Task: estimate the r2SCAN-D4//PBE0-D3(BJ) result for the gas-phase reaction Si2Cl6 → SiCl2SiCl3 + Cl (remark: not checked against measurements).
Answer: ΔH_rxn at 298 K 436.2 kJ/mol

Q: What does CCSD(T)//PBE0-D3(BJ) give for the gas-phase reaction Bi(OiPr)3 → Bi(OH)(OiPr)2 + propene (remark: not checked against measurements)?
A: The heat of reaction at 298 K (ΔH, negative if exothermic) is 61.6 kJ/mol.

Task: estimate the ωB97M-V//ωB97X-D3(BJ) result for the gas-phase ligand exchange MoCl4 + AlH(CH3)2 → MoHCl3 + Al(CH3)2Cl (remark: not checked against measurements).
Answer: heat of reaction ΔH at 298 K -74.3 kJ/mol, Gibbs free energy of reaction at 100 °C and 1 bar -79.4 kJ/mol, Gibbs free energy of reaction at 200 °C and 1 bar -81.2 kJ/mol, Gibbs free energy of reaction at 300 °C and 1 bar -83.0 kJ/mol and Gibbs free energy of reaction at 400 °C and 1 bar -84.8 kJ/mol

Task: estimate the rev-vdW-DF2//PBE0-D3(BJ) result for the gas-phase reaction CH4 → CH3 + H.
Answer: ΔH_rxn at 298 K 439.2 kJ/mol

Task: estimate the ωB97M(2)//PBE0-D3(BJ) result for the gas-phase reaction Ta(NtBu)(NEtMe)3 → Ta(NtBu)H(NEtMe)2 + MeN=CHMe (remark: not checked against measurements).
Answer: heat of reaction at 298 K (ΔH, negative if exothermic) 167.2 kJ/mol

Q: What does ωB97M-V//PBE0-D3(BJ) give for the gas-phase reaction Pt(MeCp)(CH3)3 → Pt(CH3)2 + cyclo[C(CH3)CH(CH3)CHCHCH] (remark: not checked against measurements)?
A: The ΔH_rxn at 298 K is 146.0 kJ/mol.

Q: What does r2SCAN-D4//PBE0-D3(BJ) give for the gas-phase reaction Ba(iPr-amd)2 + H2O → Ba(OH)(iPr-amd) + HiPr-amd (iPr-amd: N,N'-diisopropylacetamidinato) (remark: not checked against measurements)?
A: The heat of reaction at 298 K (ΔH, negative if exothermic) is 17.5 kJ/mol.

Q: What does ωB97M-V//PBE0-D3(BJ) give for the gas-phase reaction Sb(OiPr)3 → SbH(OiPr)2 + Me2CO (remark: not checked against measurements)?
A: The heat of reaction at 298 K (ΔH, negative if exothermic) is 108.1 kJ/mol, the Δ_rG (298 K, 1 bar) is 51 kJ/mol, the Δ_rG (500 K, 1 bar) is 11 kJ/mol and the Δ_rG (700 K, 1 bar) is -30 kJ/mol.

Q: What does r2SCAN-D4//PBE0-D3(BJ) give for the gas-phase reaction MoH2Cp2 → MoHCp2 + H (remark: not checked against measurements)?
A: The ΔH_rxn at 298 K is 276.3 kJ/mol.

Q: What does CCSD(T)//PBE0-D3(BJ) give for the gas-phase reaction WEt6 + NH3 → WEt5(NH2) + C2H6 (remark: not checked against measurements)?
A: The heat of reaction at 298 K (ΔH, negative if exothermic) is -111.4 kJ/mol.

Task: estimate the r2SCAN+rVV10//PBE0-D3(BJ) result for the gas-phase reaction Al(N(CH3)2)F2 → AlF2 + N(CH3)2 (remark: not checked against measurements).
Answer: ΔH_rxn at 298 K 360.5 kJ/mol

Q: What does PW6B95-D3(BJ)//ωB97X-D3(BJ) give for YCl3 + SiH3 → YCl2 + SiH3Cl (abstraction, gas phase) (remark: the same calculation in ωB97M-V missed its lab check on transition metals' reaction enthalpies)?
A: The heat of reaction ΔH at 298 K is 54.2 kJ/mol.

Q: What does PBE0-D3(BJ) give for the gas-phase reaction InF3 + NH3 → InF2(NH2) + HF (remark: not checked against measurements)?
A: The heat of reaction at 298 K (ΔH, negative if exothermic) is 21.3 kJ/mol and the entropy of reaction at 298 K and 1 bar is 7 J/(mol K).

Q: What does r2SCAN-D4//PBE0-D3(BJ) give for the gas-phase reaction GaH2(OEt) → GaH3 + MeCHO (remark: not checked against measurements)?
A: The heat of reaction at 298 K (ΔH, negative if exothermic) is 131.3 kJ/mol.

Q: What does PW6B95-D3(BJ)//ωB97X-D3(BJ) give for the gas-phase reaction Al(CH3)3 + Si(OH)2(OSiH3)2 → Al(OSi(OH)(OSiH3)2)(CH3)2 + CH4 (second reactant: a molecular model of a geminal silanol; surface modeled: silica) (remark: not checked against measurements; the new group bends back onto the metal, which a surface may not allow)?
A: The heat of reaction ΔH at 298 K is -187.6 kJ/mol.

Q: What does PBE0-D3(BJ) give for the gas-phase reaction Rh(MeCp)(cod) + H2 → RhH(cod) + MeCpH (cod: 1,5-cyclooctadiene) (remark: not checked against measurements)?
A: The heat of reaction at 298 K (ΔH, negative if exothermic) is 203.0 kJ/mol and the entropy of reaction at 298 K and 1 bar is 78 J/(mol K).

Q: What does r2SCAN-D4//PBE0-D3(BJ) give for the gas-phase reaction RhCl3 → RhCl2 + Cl (remark: not checked against measurements; a ground state's spin is unsure)?
A: The ΔH_rxn at 298 K is 231.7 kJ/mol.

Task: estimate the ωB97M-V//ωB97X-D3(BJ) result for the gas-phase reaction MoOF4 + Si(CH3)(OSiH3)3 → MoO(CH3)F3 + SiF(OSiH3)3 (second reactant: a molecular model of a methyl; surface modeled: a low-k organosilicate) (remark: not checked against measurements).
Answer: heat of reaction ΔH at 298 K -29.5 kJ/mol, Gibbs free energy of reaction at 100 °C and 1 bar -36.4 kJ/mol, Gibbs free energy of reaction at 200 °C and 1 bar -38.2 kJ/mol, Gibbs free energy of reaction at 300 °C and 1 bar -39.9 kJ/mol and Gibbs free energy of reaction at 400 °C and 1 bar -41.6 kJ/mol

Q: What does r2SCAN+rVV10//PBE0-D3(BJ) give for the gas-phase reaction SiCl3OCH(CH3)2 → SiCl3OC(CH3)2 + H (remark: not checked against measurements)?
A: The ΔH_rxn at 298 K is 375.5 kJ/mol.

Q: What does PW6B95-D3(BJ)//ωB97X-D3(BJ) give for MoO2Cl2 + CH3 → MoO2Cl + CH3Cl (abstraction, gas phase) (remark: the same calculation in ωB97M-V missed its lab check on transition metals' reaction enthalpies)?
A: The heat of reaction ΔH at 298 K is 55.0 kJ/mol.

Task: estimate the ωB97M(2)//PBE0-D3(BJ) result for the gas-phase reaction In(iPr-fmd)3 + HF → InF(iPr-fmd)2 + HiPr-fmd (iPr-fmd: N,N'-diisopropylformamidinato) (remark: not checked against measurements).
Answer: heat of reaction at 298 K (ΔH, negative if exothermic) 9.8 kJ/mol

Q: What does r2SCAN-D4//PBE0-D3(BJ) give for the gas-phase reaction TeH(OtBu) → Te + tBuOH (remark: not checked against measurements; spin-orbit coupling is treated only roughly)?
A: The heat of reaction at 298 K (ΔH, negative if exothermic) is 46.8 kJ/mol.

Q: What does CCSD(T)//PBE0-D3(BJ) give for the gas-phase reaction AlH2Br → AlHBr + H (remark: not checked against measurements)?
A: The ΔH_rxn at 298 K is 350.3 kJ/mol.

Task: estimate the CCSD(T)//ωB97X-D3(BJ) result for the gas-phase silylation NbCl5 + SiH4 → Nb(SiH3)Cl4 + HCl (remark: not checked against measurements).
Answer: heat of reaction ΔH at 298 K 89.3 kJ/mol

Task: estimate the r2SCAN-D4//ωB97X-D3(BJ) result for the gas-phase reaction Al(CH3CH(CH3)O)(CH3)2 + Si(OH)(OSiH3)3 → Al(OSi(OSiH3)3)(CH3CH(CH3)O)(CH3) + CH4 (second reactant: a molecular model of a lone silanol; surface modeled: silica) (remark: not checked against measurements; the new group bends back onto the metal, which a surface may not allow).
Answer: heat of reaction ΔH at 298 K -185.5 kJ/mol

Task: estimate the r2SCAN+rVV10//PBE0-D3(BJ) result for the gas-phase reaction AlH(N(CH3)2)2 → AlH(N(CH3)2) + N(CH3)2 (remark: not checked against measurements).
Answer: ΔH_rxn at 298 K 351.9 kJ/mol

Q: What does PBE0-D3(BJ) give for the gas-phase reaction Co(CH2CHCH2)(CO)3 → Co(CO)3 + CH2CHCH2 (remark: not checked against measurements)?
A: The ΔH_rxn at 298 K is 205.0 kJ/mol and the entropy of reaction at 298 K and 1 bar is 193 J/(mol K).

Q: What does r2SCAN+rVV10//PBE0-D3(BJ) give for the gas-phase reaction Al(CH3O)I2 → AlI2 + CH3O (remark: not checked against measurements)?
A: The ΔH_rxn at 298 K is 426.5 kJ/mol.

Q: What does ωB97M(2)//PBE0-D3(BJ) give for the gas-phase reaction Mg(OtBu)2 + H2O → Mg(OH)(OtBu) + tBuOH (remark: not checked against measurements)?
A: The heat of reaction at 298 K (ΔH, negative if exothermic) is 1.7 kJ/mol.

Task: estimate the ωB97M(2)//PBE0-D3(BJ) result for the gas-phase reaction BH2Br → BHBr + H (remark: not checked against measurements).
Answer: ΔH_rxn at 298 K 437.8 kJ/mol

Task: estimate the PBE0-D3(BJ)//ωB97X-D3(BJ) result for the gas-phase reaction Hf(CH3O)3Cp + SiH3OH → Hf(OSiH3)(CH3O)3 + CpH (second reactant: a molecular model of a lone silanol, in its smallest model; surface modeled: silica) (remark: not checked against measurements).
Answer: heat of reaction ΔH at 298 K -13.5 kJ/mol

Task: estimate the CCSD(T)//ωB97X-D3(BJ) result for vapor-phase CH4 addition to WO2Cl2 producing W(CH3O)(OH)Cl2 (remark: not checked against measurements; strong spin-orbit coupling is left out).
Answer: heat of reaction ΔH at 298 K 239.0 kJ/mol